* LaFeC2 [#38], (211) surface plane: DFT-r2SCAN specific surface energy 1.53 J/m^2
* Li3Pt4Ge [#229]: DFT-r2SCAN enthalpy of formation -0.65 eV atom⁻¹